With r2SCAN meta-GGA, we obtain for Fe4Co (P-3m1) an average volume per atom of 9.9 Å³ per atom.

Calculations on Cu3Sn(11-20) surface (P63/mmc) (thickness t = 8.2 Å) with HSE06 hybrid DFT yield an E_vac − EF of 4.32 eV.

With r2SCAN meta-GGA, we obtain for a Ti dopant on a Fe site in CoFe (P-6m2) (sublattice concentration 1/18) (remark: doubtful) a cell parameter a of 2.481 Å, a lattice constant c of 4.313 Å, an average distance from the dopant site to its 12 nearest neighbors of 2.578 Å and a relative change in volume per atom of 1.119 %.

With DFT (PBEsol), we obtain for Fr3HBrF (C2/m) (remark: doubtful) a harmonic mean of the directional hole effective masses of 6.360 m_0.

Calculations on a 2D slab of Al2S2Se (C2/m) (1 monolayer) with r2SCAN+D3(BJ) yield a cleaving energy of 0.35 J/m2.

With r2SCAN meta-GGA, we obtain for La4PdZn(101) surface (P4/mcc) (thickness t = 9.3 Å) an electronic DOS in a window of about ±0.2 eV centered on the Fermi energy of 1.150 states/eV per atom.

With HSE06+D3(BJ), we obtain for a S dopant on a Se site (site 1 of 4) in Pt5Se8Te2 (P-1) (sublattice concentration 1/16) a ΔE_sub of -0.03 eV.

With r2SCAN meta-GGA, we obtain for a Sb dopant on a Bi site in NiBiTe (P3m1) (sublattice concentration 1/9) a cell parameter a of 3.924 Å, a lattice constant c of 5.440 Å, an average distance from the dopant site to its 3 nearest neighbors of 2.566 Å and a relative change in volume per atom of -0.407 %.

Calculations on Ag2GeS3 (Cc) with DFT (PBEsol) (remark: doubtful: the gap is so narrow that the bands may be inverted) yield an electron effective mass of 0.08 m_0.

Calculations on Hf substituting for Y in CsYZnTe3 (Cmcm) (1 in 6) with N12-SX yield a computed maximum gap around the Fermi energy of 1.506 eV, a computed highest occupied to lowest unoccupied eigenvalue gap of 0.532 eV, a net spin magnetic moment per cell of 1 Bohr magnetons and a max. atomic spin moment ms of 0.379 Bohr magnetons.

With r2SCAN-L, we obtain for Mg3Pd3Ga2(001) surface (Cmcm) (thickness t = 19.6 Å) (remark: doubtful: it includes the strain energy of another functional's geometry) an E_surf of 0.95 J/m2.

With MACE-MPA-0 (machine-learned potential), we obtain for a Pd dopant on a Si site (site 3 of 3) in 6H-silicon carbide (P63mc) (sublattice concentration 1/24) a ΔE_sub of 3.96 eV.

With HSE06 hybrid DFT, we obtain for Zr2TiIr2RhIn3 (Amm2) an energy relative to the composition-weighted average of Zr3Ir2RhIn3 and Ti3Ir2RhIn3 in their P-62m forms of 13.70 meV/atom.

Calculations on Cd substituting for Bi in Bi2Pt2O7 (Fd-3m) (1 in 8) with r2SCAN+rVV10 yield a ΔE_sub of -0.40 eV.

Calculations on Mg4Sc4CoNi (Cmmm) with r2SCAN meta-GGA (remark: doubtful) yield an average volume per atom of 20.2 Å³ per atom.

With HSE06 hybrid DFT, we obtain for a 2D slab of SnGeIn4Te8 (C2/m) (1 monolayer) (remark: doubtful: this k-mesh is coarse for a metal) an E_vac − EF of 5.21 eV.

With EV93, we obtain for Li4CuNCl2(010) surface (Immm) (thickness t = 14.7 Å) an E_vac − EF of 1.77 eV.

Calculations on W substituting for Ta (site 1 of 2) in Ta3Nb4 (I4/mmm) (1 in 15) with BEEF-vdW yield an electronic DOS in a window of about ±0.4 eV centered on the Fermi energy of 1.394 states/eV per atom.

With r2SCAN meta-GGA, we obtain for Li substituting for Al in B2 IrAl (Pm-3m) (1 in 16) a cell parameter a of 2.985 Å, an average distance from the dopant site to its 8 nearest neighbors of 2.605 Å and a relative change in volume per atom of -0.871 %.

Calculations on a neutral N interstitial in Hf2MoGa5 (I4/mmm) (relative to the pure elements, supercell of 32 atoms) with HSE06 hybrid DFT (remark: doubtful: it includes the strain energy of another functional's geometry) yield an E_f of 0.49 eV.

With HSE06 hybrid DFT, we obtain for Mg4Ir2GeSi(11-20) surface (P-6m2) (thickness t = 10.5 Å) a computed VBM–CBM gap of 0.00 eV.

With r2SCAN meta-GGA, we obtain for Fe3Al5(110) surface (P4/mmm) (thickness t = 8.3 Å) (remark: doubtful) a mean nearest-neighbour distance of 2.449 Å, an extent of the slab's atomic coordinates along the surface normal of 6.481 Å and a minimum atomic pair distance r_min of 2.392 Å.

With DFT-LDA, we obtain for a neutral vacant In site (next to 1 Ga and 3 S) in In2GaSe2S (P3m1) (calculated in a cell of 36 atoms) (remark: doubtful: the moment doesn't fit the electron count, so bands are partly filled on this k-mesh) a net spin magnetic moment per cell of 0.625 Bohr magnetons and a max. atomic spin moment ms of 0.073 Bohr magnetons.

Calculations on a neutral Zn-on-Te antisite defect (site 1 of 2) in Zn7S5Te2 (Cm) (relative to the pure elements, supercell of 28 atoms) with DFT (PBEsol) (remark: doubtful: it relaxed to a cell whose proportions differ from the given one's by over 8%) yield an E_f of 3.28 eV.